Computed values

r2SCAN+U+rVV10 gives K2NaFeCl6 [#225] a volume per atom of 25.3 Å3/atom.
r2SCAN+rVV10 predicts that Rb4KCuSb2 [R-3m] has a volume per atom of 38.4 Å3/atom.
r2SCAN+U predicts that MgCo2V2O8 [#6] has a volume per atom of 11.8 Å3/atom.
r2SCAN+rVV10 gives AgIn5Te4Se4 [#111] a volume per atom of 31.6 Å3/atom.
r²SCAN gives ScTiCu4ZnGa [#123] a volume per atom of 13.7 Å3/atom.
r²SCAN predicts that Sr2AuSi [P21/m] has a volume per atom of 29.2 Å3/atom.
r²SCAN predicts that Y5Rh2Cu [#140] has a volume per atom of 24.1 Å3/atom.
r2SCAN+rVV10 predicts that BaBiAs2 [C2/m] has a volume per atom of 30.5 Å3/atom.
r²SCAN gives V2Ir3Pt3 [P-6m2] a volume per atom of 14.2 Å3/atom.
r2SCAN+rVV10 gives Ca5As4 [Cmce] a volume per atom of 25.0 Å3/atom.
r2SCAN+rVV10 predicts that VCl5 [#2] has a volume per atom of 23.5 Å3/atom.
r²SCAN gives La7Co2Ga2 [#65] a volume per atom of 29.0 Å3/atom.
r²SCAN gives Sc2ZrNiCu2Al3 [#38] a volume per atom of 16.3 Å3/atom.
r²SCAN gives RbLiSeO4 [#173] a volume per atom of 16.5 Å3/atom.
r2SCAN+U predicts that K17Fe5O16 [#8] has a volume per atom of 18.4 Å3/atom.
r²SCAN gives CdPaPuO6 [#102] a volume per atom of 14.9 Å3/atom.
r2SCAN+rVV10 gives Sb(N3)3 [#2] a volume per atom of 14.1 Å3/atom.
r²SCAN gives Pd6CuAl2 [#136] a volume per atom of 14.1 Å3/atom.
r²SCAN gives KIrO3 [#201] a volume per atom of 14.1 Å3/atom.
r²SCAN gives Sr2NiRh4Sn3 [#115] a volume per atom of 21.0 Å3/atom.
r2SCAN+rVV10 predicts that BaSr2SnN [#123] has a volume per atom of 29.7 Å3/atom.
r²SCAN gives Nb3WMo4 [P4/mmm] a volume per atom of 16.4 Å3/atom.
r²SCAN gives Co4GaSe8 [F-43m] a volume per atom of 19.5 Å3/atom.
r²SCAN predicts that SrRhGeSi2 [#107] has a volume per atom of 18.8 Å3/atom.
r²SCAN gives Sr2Rh3ZnSn4 [#115] a volume per atom of 22.6 Å3/atom.
r²SCAN gives Ta2Nb4C3S3 [#15] a volume per atom of 13.8 Å3/atom.
r²SCAN predicts that Sc3RhGa5 [#38] has a volume per atom of 17.4 Å3/atom.
r2SCAN+rVV10 predicts that ordered NbTe0.5S1.5 [#6] has a volume per atom of 21.9 Å3/atom.
r²SCAN predicts that SrCa2Au2 [#36] has a volume per atom of 30.4 Å3/atom.
r²SCAN predicts that Hg2W2O7 [#13] has a volume per atom of 15.2 Å3/atom.
r²SCAN gives MoRh5 [#189] a volume per atom of 13.9 Å3/atom.
r²SCAN gives RhCu5Zn2 [Pbam] a volume per atom of 12.2 Å3/atom.